cluster of 4 Rh atoms on Si(111) with each top Si atom bonded to one CH3, adsorption only, no surface reaction by rev-vdW-DF2 (remark: the same calculation in r2SCAN+rVV10 missed its lab check; rests on an intact structure that is metastable against reacting with the surface; the flat form may be barely stable, or a saddle; the flat form isn't level) -> energy of the heaped or upright form less the flat-lying form -2.34 eV
Au_2 on clean β-Si3N4(0001), adsorption only, no surface reaction by PBEsol (remark: the same calculation in r2SCAN+rVV10 missed its lab check; the surface is metastable, as it has a lower form; the flat form isn't level) -> energy of the heaped or upright form less the flat-lying form 0.85 eV